Simulation summary

Compound & Space group & Case & Functional & Remark & Result \\
\hline
tetragonal CaPdRuGe₂ & I4̄m2, #119 & - & optB86b-vdW & - & volume 18 Å3/atom \\
LiZrSe2 & P-3m1 & -0.75% uniaxial strain along [0001] & TM & - & volume 19 Å3/atom \\
orthorhombic Cs₂H₂FCl₃ & Fmm2, #42 & - & HSE06 hybrid DFT & without LO-TO splitting & top zone-centre optical mode 2993 cm^-1 \\
rhombohedral Al₆BSb₇ & R3m, #160 & - & r2SCAN meta-GGA & - & ΔH_f -0.1 eV per atom \\